DFT results

Task: estimate the r²SCAN result for an In atom (bonded to 6 O; 3.13 Å from the defect) at interstitial H (charge -1; as a hydroxyl; nearest metals In at 2.8 Å, In at 2.8 Å, In at 2.9 Å, In at 3.0 Å and In at 3.1 Å) in amorphous In-Ga-Zn oxide (In:Ga:Zn = 2:1:1) (remark: not checked against measurements; a learned potential made the glass; it may ionize in a larger cell; metals trap two of the electrons, and in HSE06 such forms are almost never as stable as charge +1; includes a lasting rearrangement of the glass; without the cell's charged background, about 0.2 eV higher per unit of positive charge; with the core hole its sign may differ).
Answer: initial-state In 1s core-level shift (CLS) from the mean In binding energy in the defect-free film -0.05 eV and In 1s binding energy shift in the initial-state approximation, relative to the same atom without the defect 0.04 eV

Q: What does r²SCAN give for an In atom (with a share of the trapped electrons; neighbours O at 2.07, 2.22, 2.32, 2.58 and 2.60 Å; nearest metal Ga at 2.69 Å; 1.82 Å from the defect) at an O vacancy (charge 0; the missing O was bonded to 2 In and 1 Ga; nearest metals Ga at 1.2 Å, In at 1.8 Å, In at 2.6 Å, Ga at 3.3 Å and Zn at 3.6 Å) in InGaZnO$_4$ in a low-density amorphous state at 5.53 g/cm³ (remark: not checked against measurements; a learned potential made the glass; with the core hole its sign may differ)?
A: The initial-state In 1s core-level shift (CLS) from the mean In binding energy in the defect-free film is 0.06 eV and the In 1s binding energy shift in the initial-state approximation, relative to the same atom without the defect is 0.25 eV.